Calculated properties

r2SCAN+rVV10//rev-vdW-DF2 run on reaction Ti(N(CH3)2)2Cl2(g) + (CH3)3CNH2(g) → TiN(s) + 1/2 CH3CH(CH3)CH3(g) + 1/2 CH3C(CH2)CH3(g) + HN(CH3)2(g) + CH3NCH2(g) + 2 HCl(g) (remark: this method missed its lab check, putting depositions too far uphill) finished: electronic reaction energy = 2.21 eV, reaction free energy with each gas at 1 bar (200 °C) = -0.06 eV, reaction free energy with each gas at 1 bar (300 °C) = -0.45 eV, reaction free energy with each gas at 1 bar (400 °C) = -0.85 eV
r2SCAN+rVV10 run on Co_5 adsorbed on Cl-covered α-cristobalite SiO2(101) (4.9 Cl/nm²), most stable structure located, not reacted with the substrate (remark: this method missed its lab check; an atom lies within the surface; includes the cost of raising sunken adatoms to the surface; rests on an intact structure that is metastable against reacting with the surface; the heaped form may be barely stable, or a saddle) finished: binding energy per atom against isolated adatoms (positive if bound) = 1.54 eV
HSE06 on r2SCAN geometries run on Ge-substituted ZnO (P63mc, Zn-site dopant fraction 2.08%, dopant density 8.8×10²⁰ cm⁻³), periodic doping, neutral charge state, lattice vectors held at pristine r2SCAN values, 3m symmetry at the dopant, SOC off (remark: this method missed its lab check) finished: optical effective mass along c (undoped host with as many electrons in rigid bands) = 0.482 m_e, optical effective mass perpendicular to c (undoped host with as many electrons in rigid bands) = 0.501 m_e
r2SCAN+rVV10 run on p(2×2)-O on Ru(0001) at a quarter monolayer in hcp hollows, band of the symmetric C-H stretch of CH3 bonded to Pt (2 modes per cell) at the reacting site after the step Pt(MeCp)Me3 → Pt(MeCp)Me2* + Me*, 1.0 nm² per periodic cell (remark: the product may have lower forms) finished: mean length of the stretching bonds = 1.093 Å, Cartesian force constant between the bond's two atoms (along the bond) = 30.2 eV/Å²
DD-PBE0 on HSE06 geometries run on 3C-SiC, Be at the Si position, 3C polytype, charge 0, spin 1, about C2v symmetry, nucleus: Si with 4 C at 1.87 to 1.90 Å, 1.87 Å from the atom with the most spin, mean of 2 alike finished: net spin on the atom (in its Voronoi cell) = 0.008 electrons
RPBE//rev-vdW-DF2 run on O3* on hfac-precovered Rh(211) (1.7 hfac/nm²), 1.78 nm² cell, hfac: hexafluoroacetylacetonate (remark: the same calculation in rev-vdW-DF2 missed its lab check on clean surfaces; it may split as it lands; an adsorbed state may be short-lived; the layer has a lower arrangement that the search missed; the search may have missed a lower arrangement of the layer; the clean surface's cell may differ in width) finished: change in adsorption energy from the clean surface (positive if weaker) = 0.06 eV
BEEF-vdW on rev-vdW-DF2 geometries run on (111)-oriented germanium passivated with one hydrogen atom on each topmost atom, ordered monolayer of the alkyne C8H6 (Ge-H* + R-C≡CH → Ge-CH=CHR*, R = phenyl), areal density 4.81 nm⁻², 2-molecule supercell (remark: this kind of calculation missed its lab check; such changes were mostly too negative) finished: change in work function on coating (the step in the vacuum level, with no band bending) = -1.02 eV
r2SCAN-D4/SMD//B3LYP-D4 with no outer waters and a literature proton hydration energy run on aqueous-phase process [Ca(C3H3O4)(H2O)6]⁺ + H2O → [Ca(C3H2O4)(H2O)7] + H⁺, ligand, in any protonation state: malonate (remark: the same calculation in ωB97M-V/SMD missed its lab check; the method's mean absolute error on like measurements is 4.0 log units) finished: pKa at 25 °C = 7.3
transition-state theory on HSE06-D3(BJ)//r2SCAN+rVV10 run on clean GaN(0001) with N adatoms, strained by −3.0% in its plane, reaction 2 N (adatoms) → N2(g) (desorption of a group V dimer) at two adatoms in neighbouring hollows (bare N and bare N), not counting the cost of moving one adatom there from the 2×2 pattern, 0.99 nm² cell (remark: not checked against measurements; a spin crossing wasn't calculated; its electronic state is in doubt; the forward barrier counts from a state in which a bond has already changed) finished: log10 of the rate constant of crossing the barrier in s⁻¹ (from an intermediate, 700 °C) = -2.7, log10 of the rate constant of crossing the barrier in s⁻¹ (from an intermediate, 900 °C) = 0.2, log10 of the rate constant of crossing the barrier in s⁻¹ (from an intermediate, 1100 °C) = 2.2
rev-vdW-DF2 run on reaction Hf(cyclo[C(CH2)CHCHCHCH])* → Hf* + cyclo[C(CH2)CHCHCHCH]* on Si-terminated HfSi(210) (axes b < c < a) finished: Hf-C distance in the transition state (breaking bond) = 3.55 Å, magnitude of the transition state's imaginary frequency (rigid slab) = 41 cm-1, net Bader charge on the adsorbate in the transition state = -0.61 e, zero-point correction to the forward barrier = -0.06 eV
DD-RSH-CAM run on alpha-quartz GeO2 (P3121), Ce on Ge's site finished: distance from the Ce atom to its nearest neighbour, O (charge -1) = 2.19 Å, displacement of the Ce atom from the lattice site (charge -1) = 0.32 Å
RPBE on rescaled r2SCAN geometries run on Ti5Si3 (P63/mcm, no. 193), Br bound to the Ti vacancy, minimum-energy V_Ti site, local environment of Br: 5 Ti, 3 Si (remark: not checked against measurements; includes the vacancy's move to another kind of site) finished: binding energy of interstitial Br to the vacancy (positive if they attract, without zero-point energy) = 0.40 eV, binding energy of interstitial Br to the vacancy (positive if they attract, with zero-point energy from r2SCAN) = 0.41 eV
PBEsol ΔSCF on r2SCAN geometries run on AlN, Zr at the Al position complexed with a missing Al atom, charge -2, atom: N with 3 Al at 1.78 to 1.80 Å, 2.1 Å from the defect (remark: such values missed their lab check) finished: core-level N 1s binding-energy shift (relative to the perfect crystal) = -2.55 eV
RPBE//rev-vdW-DF2 run on reaction Ru(dmbd)(CO)3* → Ru(CH3C(CH2)C(CH2)CH2)(CO)3* + H* on Al-terminated RuAl(100) precovered with 4.3 C2H5 per nm², 1.61 nm² cell, dmbd: 2,3-dimethylbutadiene (remark: the reactant is unbound in this method, so this means little) finished: activation barrier from the adsorbed reactant = 3.78 eV
r2SCAN ΔSCF on r2SCAN+rVV10 geometries run on bixbyite-phase In2O3(111) after hydroxylation, with 3.4 OH/nm² in bridging positions, Cl atom (in Cl5Si2; bonded to Si; accepting an H bond from O) of the adsorbed product of the step O-H* + Si2Cl6 → O-Si(SiCl3)Cl2* + HCl (SiCl3 = trichlorosilyl), surface coverage 0.56 nm⁻² (remark: its lab check passed, but had no case like this; the product may have lower forms) finished: core-level Cl 2p3/2 binding energy (from the vacuum level of the adsorbate-free surface, calibrated to one measured line) = 202.63 eV
transition-state theory on r2SCAN+rVV10 run on amorphous phase of CaMgSi2O6, one He atom, at one cell's bottleneck, in a ring of 2 Mg, 3 Si and 5 O atoms, centred 1.86 Å from the nearest atom of the undisturbed glass, closest contact He to O 2.12 Å (remark: not checked against measurements; a learned potential made the glass; uncertain by an order of magnitude or more; a real film may be far more permeable) finished: log10 of the permeability in mol/(m s Pa) (that cell's, dilute gas, 25 °C) = -31.9, log10 of the permeability in mol/(m s Pa) (that cell's, dilute gas, 200 °C) = -25.1, log10 of the permeability in mol/(m s Pa) (that cell's, dilute gas, 400 °C) = -21.6, log10 of the permeability in mol/(m s Pa) (that cell's, dilute gas, 900 °C) = -18.1
ωB97M-V//r2SCAN+rVV10 run on hydroxylated rutile SnO2(110) with 4.7 terminal OH and 4.7 bridging OH per nm², reaction O-H* + SnBr4 → O-SnBr3* + HBr (first ligand exchange), in-plane supercell area 1.29 nm² (remark: r2SCAN+rVV10 missed its lab check on barriers; a lower path may exist; sensitive to the slab's thickness) finished: activation barrier (from the adsorbed state) = 1.14 eV, transition-state energy (relative to the separated reactants) = 0.48 eV, reverse barrier (from the adsorbed products) = 0.66 eV, overall barrier (largest rise from any state to a later one, desorption included) = 1.14 eV
PBEsol ΔSCF on r2SCAN geometries run on β-Ga2O3 (C2/m), Ge on Ga's site next to In on Ga's site, charge +1, on the Ga site with 4 O at 1.84 to 1.87 Å and the Ga site with 6 O at 1.94 to 2.07 Å, atom: Ge with 4 O at 1.76 to 1.78 Å, part of the defect (remark: such values missed their lab check) finished: core-level Ge 2p binding-energy shift (relative to Ge on Ga's site at charge +1) = -0.02 eV
HSE06-D3(BJ)//r2SCAN+rVV10 with a ωB97M-V cluster correction run on β-Si3N4(0001) with 6.0 Cl and 6.0 NH per nm², etch step (*N)2(*NH)SiCl + HF(g) + H2O(g) → (*N)2SiClF + *NH2 + H2O(g) (HF breaking the Si-N back bond (to *NH), with H2O as the proton's relay), 1.50 nm² cell (remark: not checked against measurements) finished: co-adsorption energy of both molecules before reaction (negative if bound) = -0.64 eV
r2SCAN ΔSCF on r2SCAN+rVV10 geometries run on hydroxyl-covered anatase TiO2(001) with a terminal OH density of 4.7 × 10¹⁴ cm⁻², F atom (bonded to Cl) of intact adsorbed ClF3, surface coverage 0.78 nm⁻² (remark: its lab check passed, but had no case like this; the real surface's full reconstruction is left out; partly dissociated, with a bond stretched by over 18%; less sure, as electrons probably drifted into a level that the hole pulls down) finished: core-level F 1s binding energy (from the vacuum level of the adsorbate-free surface, calibrated to one measured line) = 689.49 eV
HSE06 on r2SCAN geometries run on interstitial Y atom in hydrogenated amorphous silicon containing 10 at.% hydrogen, charge +3, Fermi level at the gap centre, ⟨lowest-energy site⟩ averaged over the simulation cells (remark: not checked against measurements; a learned potential made the glass; the glass settled further in some cells) finished: solution energy (against a free Y atom) = -4.15 eV
optB88-vdW//rev-vdW-DF2 run on the reaction SiH3CH3* → SiH2CH3* + H* on Si-terminated PtSi(011) (axes b < a < c) precovered with 4.4 PF3 per nm², 1.58 nm² cell (remark: the same calculation in rev-vdW-DF2 missed its lab check on clean surfaces' barriers; the layer rearranges into a lower form than its reference; the layer has a lower arrangement that the search missed; counts from the reactant's rearranged layer; the search may have missed a lower arrangement of the layer) finished: activation barrier from the adsorbed reactant = 0.70 eV
DD-PBE0 on HSE06 geometries run on hexagonal BN, Si at the B position complexed with Si at the B position, at the measured lattice, charge +1, spin 1/2, about C1 symmetry, nucleus: N with 3 B at 1.45 Å, 3.07 Å from the atom with the most spin finished: isotropic ¹⁴N hyperfine coupling a = 12.9 MHz, axial ¹⁴N hyperfine coupling b (A∥ = a + 2b) = 3.12 MHz, quadrupole coupling eQVzz/h of ¹⁴N = -0.05 MHz, net spin on the atom (in its Voronoi cell) = 0.070 electrons
r2SCAN+rVV10//rev-vdW-DF2 run on POF3 adsorbed on the Pt (111) facet (remark: the same calculation in rev-vdW-DF2 missed its lab check on binding energies) finished: harmonic free energy of adsorption at 10 Pa (200 °C) = 0.67 eV, harmonic free energy of adsorption at 10 Pa (300 °C) = 0.89 eV, harmonic free energy of adsorption at 10 Pa (400 °C) = 1.10 eV